monoclinic HfO2, In(Hf)–V(O) center, charge -3, on the O site with 3 Hf at 2.04 to 2.14 Å, atom: Hf with 6 O at 2.12 to 2.26 Å, 2.0 Å from the defect by HSE06 ΔSCF on r2SCAN geometries (remark: such values missed their lab check, which had only other elements; the frozen core may make Hf's shifts 10 to 20% too large) -> Hf 4f core-level shift relative to the perfect crystal -2.37 eV
a-HfO2 on a-SiO2, Hf atom (bonded to 5 O at 1.93 to 2.36 Å; 4.0 Å from the defect's centre; 0.7 Å into the amorphous HfO2 from the interface) at an O vacancy with added H (charge +3; 0.9 Å into the amorphous HfO2 from the interface) in a stack by HSE06 ΔSCF (remark: atoms' shifts narrowly missed their lab check; one small model of the interface; includes a wider rearrangement of the stack; atoms move off their sites; the passivant doesn't stay bonded at the defect; the frozen core made Hf's shifts 21% too large in test molecules) -> defect-induced shift in the Hf 4f binding energy of the same atom 1.08 eV
orthorhombic Hf0.5Zr0.5O2(100)/amorphous SiO2 stack, Hf atom (bonded to 6 O at 1.98 to 2.41 Å and 2 F at 2.09 to 2.35 Å; bonded to the added F; 1.4 Å into the orthorhombic Hf0.5Zr0.5O2 from the interface) at an O vacancy with added 2 F (charge +2; 0.3 Å into the orthorhombic Hf0.5Zr0.5O2 from the interface) in a stack by r2SCAN ΔSCF on HSE06 geometries (remark: atoms' shifts narrowly missed their lab check; one small model of the interface; the alloy is an ordered stand-in; the defect has rebonded away from its first site; the frozen core made Hf's shifts 21% too large in test molecules) -> defect-induced shift in the Hf 4f binding energy of the same atom 1.42 eV